Calculated properties

Calculations on silicon-doped wurtzite Zn0.67Mg0.33O (2.08% of the cation sites) with 2.08% compensating cation vacancies (no applied stress, one SQS realization with cell contents Zn30Mg16SiO48, uniformly poled (one domain)) with HSE06 (remark: not checked against measurements) yield an elastic constant C11 of 191 GPa, an elastic constant C12 of 101 GPa, an elastic constant C13 of 91 GPa, an elastic constant C33 of 182 GPa and an elastic constant C44 of 45 GPa.

With r2SCAN, we obtain for (Li, Ga)-codoped w-ZnO with Li on 16.7% and Ga on 16.7% of cation sites (no applied stress, one SQS realization with cell contents Zn32Li8Ga8O48, uniformly poled (one domain)) (remark: not checked against measurements) an elastic constant C11 of 179 GPa, an elastic constant C12 of 97 GPa, an elastic constant C13 of 85 GPa, an elastic constant C33 of 179 GPa and an elastic constant C44 of 39 GPa.

Calculations on polar orthorhombic (Pca21) HfO2 with Mg on 6.25% of the cation sites and compensating vacancies on 3.12% of the O sites ((111) film at -2% biaxial strain, one quasi-random Hf30Mg2O62 cell, single domain, axis 1 the long one and 3 along the polarization as counted from fluorite) with PBEsol (remark: not checked against measurements) yield an elastic constant C11 of 393 GPa, an elastic constant C22 of 392 GPa, an elastic constant C33 of 396 GPa, an elastic constant C23 of 140 GPa, an elastic constant C13 of 131 GPa and an elastic constant C12 of 164 GPa.

Calculations on Mg- and W-codoped o-HfO2 (Pca2₁), Mg at 6.25% and W at 6.25% of the cation sublattice (at zero stress, single quasirandom Hf28Mg2W2O64 supercell without domain walls, tensor axes: 1 long axis, 3 along P (P = 0 in fluorite)) with PBEsol (remark: not checked against measurements) yield an elastic constant C11 of 346 GPa, an elastic constant C22 of 375 GPa, an elastic constant C33 of 370 GPa, an elastic constant C23 of 122 GPa, an elastic constant C13 of 101 GPa and an elastic constant C12 of 134 GPa.

With LDA, we obtain for wurtzite ZnS doped with 33.3% Cd on the cation sites (no applied stress, one SQS realization with cell contents Zn32Cd16S48, uniformly poled (one domain)) (remark: not checked against measurements) an elastic constant C11 of 118 GPa, an elastic constant C12 of 62 GPa, an elastic constant C13 of 52 GPa, an elastic constant C33 of 139 GPa and an elastic constant C44 of 24 GPa.

With r2SCAN+rVV10, we obtain for wurtzite ZnS with Cd on 16.7% of the cation sites (stress-free, one quasi-random Zn40Cd8S48 cell, single domain) (remark: not checked against measurements) an elastic constant C11 of 119 GPa, an elastic constant C12 of 61 GPa, an elastic constant C13 of 49 GPa, an elastic constant C33 of 141 GPa and an elastic constant C44 of 26 GPa.

Calculations on Y- and Mo-codoped o-Hf0.5Zr0.5O2 (Pca2₁), Y at 12.5% and Mo at 6.25% of the cation sublattice (at zero stress, single quasirandom Hf13Zr13Y4Mo2O64 supercell without domain walls, tensor axes: 1 long axis, 3 along P (P = 0 in fluorite)) with r2SCAN+rVV10 (remark: not checked against measurements) yield an elastic constant C11 of 313 GPa, an elastic constant C22 of 357 GPa, an elastic constant C33 of 355 GPa, an elastic constant C23 of 117 GPa, an elastic constant C13 of 93 GPa and an elastic constant C12 of 120 GPa.

Calculations on polar o-ZrO2 with 6.25% of the cations replaced by Sn (single-domain (111) epitaxial film at -2% in-plane biaxial strain, single Zr30Sn2O64 SQS, 1 ∥ long axis, 3 ∥ polarization defined relative to the fluorite phase) with LDA (remark: not checked against measurements) yield an elastic constant C11 of 434 GPa, an elastic constant C22 of 399 GPa, an elastic constant C33 of 360 GPa, an elastic constant C23 of 135 GPa, an elastic constant C13 of 141 GPa and an elastic constant C12 of 190 GPa.

With HSE06, we obtain for wurtzite GaN doped with 4.17% Fe on the cation sites (no applied stress, one SQS realization with cell contents Ga46Fe2N48, uniformly poled (one domain)) (remark: not checked against measurements) an elastic constant C11 of 362 GPa, an elastic constant C12 of 134 GPa, an elastic constant C13 of 100 GPa, an elastic constant C33 of 394 GPa and an elastic constant C44 of 98 GPa.

Calculations on Ca- and Nb-codoped o-ZrO2 (Pca2₁), Ca at 6.25% and Nb at 12.5% of the cation sublattice (at zero stress, single quasirandom Zr26Nb4Ca2O64 supercell without domain walls, tensor axes: 1 long axis, 3 along P (P = 0 in fluorite)) with r2SCAN (remark: not checked against measurements) yield an elastic constant C11 of 298 GPa, an elastic constant C22 of 364 GPa, an elastic constant C33 of 368 GPa, an elastic constant C23 of 123 GPa, an elastic constant C13 of 92 GPa and an elastic constant C12 of 112 GPa.

Calculations on Al- and V-codoped o-ZrO2 (Pca2₁), Al at 3.12% and V at 3.12% of the cation sublattice (at zero stress, single quasirandom Zr30AlVO64 supercell without domain walls, tensor axes: 1 long axis, 3 along P (P = 0 in fluorite)) with r2SCAN (remark: not checked against measurements) yield an elastic constant C11 of 285 GPa, an elastic constant C22 of 367 GPa, an elastic constant C33 of 374 GPa, an elastic constant C23 of 125 GPa, an elastic constant C13 of 86 GPa and an elastic constant C12 of 111 GPa.

Calculations on polar orthorhombic (Pca21) HfO2 with Ho on 6.25% of the cation sites and compensating vacancies on 1.56% of the O sites (stress-free, one quasi-random Hf30Ho2O63 cell, single domain, axis 1 the long one and 3 along the polarization as counted from fluorite) with LDA (remark: not checked against measurements) yield an elastic constant C11 of 408 GPa, an elastic constant C22 of 399 GPa, an elastic constant C33 of 390 GPa, an elastic constant C23 of 137 GPa, an elastic constant C13 of 134 GPa and an elastic constant C12 of 168 GPa.

Calculations on (Sr, Ti)-codoped w-GaN with Sr on 25% and Ti on 25% of cation sites (no applied stress, one SQS realization with cell contents Ga24Sr12Ti12N48, uniformly poled (one domain)) with r2SCAN+rVV10 (remark: not checked against measurements) yield an elastic constant C11 of 209 GPa, an elastic constant C12 of 118 GPa, an elastic constant C13 of 97 GPa, an elastic constant C33 of 198 GPa and an elastic constant C44 of 58 GPa.

Calculations on Ge- and Sn-codoped o-ZrO2 (Pca2₁), Ge at 6.25% and Sn at 6.25% of the cation sublattice (at zero stress, single quasirandom Zr28Ge2Sn2O64 supercell without domain walls, tensor axes: 1 long axis, 3 along P (P = 0 in fluorite)) with r2SCAN+rVV10 (remark: not checked against measurements) yield an elastic constant C11 of 241 GPa, an elastic constant C22 of 362 GPa, an elastic constant C33 of 367 GPa, an elastic constant C23 of 124 GPa, an elastic constant C13 of 65 GPa and an elastic constant C12 of 94 GPa.

With r2SCAN+rVV10, we obtain for polar orthorhombic (Pca21) Hf0.5Zr0.5O2 with Gd on 12.5% of the cation sites and F on 6.25% of the anion sites (stress-free, one quasi-random Hf14Zr14Gd4O60F4 cell, single domain, axis 1 the long one and 3 along the polarization as counted from fluorite) (remark: not checked against measurements) an elastic constant C11 of 365 GPa, an elastic constant C22 of 374 GPa, an elastic constant C33 of 362 GPa, an elastic constant C23 of 130 GPa, an elastic constant C13 of 116 GPa and an elastic constant C12 of 148 GPa.

Calculations on polar orthorhombic (Pca21) Hf0.5Zr0.5O2 with Al on 6.25% of the cation sites and H on 3.12% of the anion sites (stress-free, one quasi-random Hf15Zr15Al2O62H2 cell, single domain, axis 1 the long one and 3 along the polarization as counted from fluorite) with PBEsol (remark: not checked against measurements) yield an elastic constant C11 of 344 GPa, an elastic constant C22 of 374 GPa, an elastic constant C33 of 372 GPa, an elastic constant C23 of 129 GPa, an elastic constant C13 of 110 GPa and an elastic constant C12 of 137 GPa.